First-principles data

Si-I, pair made of an Ag substitutional and an interstitial H atom, charge +1, spin 1/2, about C1 symmetry, nucleus: Si with 4 Si at 2.35 to 2.36 Å, 3.74 Å from the atom with the most spin by PBEsol on HSE06 geometries (remark: the isotropic part lacks core polarization) → isotropic ²⁹Si hyperfine coupling a -13.6 MHz, axial ²⁹Si hyperfine coupling b (A∥ = a + 2b) -3.87 MHz
4H-SiC (space group P63mc), F on C's site, 4H polytype, charge +2, spin 1/2, on the quasi-cubic site of C, about Cs symmetry, nucleus: Si with 4 C at 1.88 to 1.92 Å, 2.9 Å from the atom with the most spin, mean of 2 alike by PBEsol on HSE06 geometries (remark: this charge is never the stable one; the isotropic part lacks core polarization) → isotropic ²⁹Si hyperfine coupling a -16.3 MHz, axial ²⁹Si hyperfine coupling b (A∥ = a + 2b) -0.69 MHz